AlAu<sub>2</sub>ThSi(103) slab (P4/nmm); r²SCAN (remark: on (103), nearest to Al and Th); r²SCAN barrier height ΔE‡ for dissociating adsorbed NH<sub>3</sub> 1.01 eV; DFT-r2SCAN transition-state energy for bond cleavage in NH<sub>3</sub> -0.12 eV
Ca<sub>2</sub>LiSi<sub>3</sub>(10-11) slab (P6/mmm); r²SCAN (remark: on (10−11), N nearest to Ca, H to Si); r²SCAN barrier height ΔE‡ for dissociating adsorbed NH<sub>3</sub> 0.64 eV; DFT-r2SCAN transition-state energy for bond cleavage in NH<sub>3</sub> -0.38 eV